## ZrRh2In2 in #164
DFT-r2SCAN results
unscreened plasma energy of the conduction electrons: 4.80 eV
minimum Drude plasma frequency over polarization directions: 4.51 eV
ħω of the lowest plasmon: 13.06 eV
opaque-surface solar absorptance α_sol: 45 %
luminous transmittance T_lum for a 10 nm thin film: 28 %
hyperbolic spectral bandwidth Δ(ħω): 0.00 eV

## RuNb3(PO4)6 in R3
DFT-r2SCAN results
Bader partial charge averaged over Ru sites: 1.81 e
Bader partial charge averaged over Nb sites: 3.03 e
Bader partial charge averaged over P sites: 3.91 e
Bader partial charge averaged over O sites: -1.43 e

## Sr2Pd3AuSi4 in #115
DFT-r2SCAN results
ε1 at 633 nm: -7.3
ε2 at 633 nm: 10

## BaTi8S16 in #164
r²SCAN+rVV10 results
Ba 5d contribution to N(EF) in states per eV per Ba atom: 0.078
Ti 3d contribution to N(EF) in states per eV per Ti atom: 1.05
S 3p contribution to N(EF) in states per eV per S atom: 0.10